orthorhombic SrPbTi₂O₆ (Pmm2) / MACE-MPA-0 (machine-learned potential) / V/N: 12.9 Å^3/atom
rock-salt lithium hydride, -3% biaxial (111) strain at constant perpendicular cell length / PBEsol / computed band gap: 2.66 eV